Computed values

Task: estimate the HSE06 ΔSCF on r2SCAN geometries result for a Ga atom (neighbours O at 1.81, 1.84 and 1.92 Å; H at 1.64 Å; nearest metal Zn at 3.05 Å; 1.64 Å from the defect) at an O vacancy holding two H (charge 0; as two H on metals; the missing O was bonded to 1 In, 1 Ga and 2 Zn; nearest metals Ga at 1.9 Å, Zn at 2.2 Å, In at 2.4 Å, Zn at 2.5 Å and Ga at 3.5 Å) in amorphous InGaZnO4 (cooled at 3 K/ps) (remark: not checked against measurements; a learned potential made the glass).
Answer: core-electron binding energy shift ΔCEBE of Ga 2p from the Ga mean in the defect-free film -0.03 eV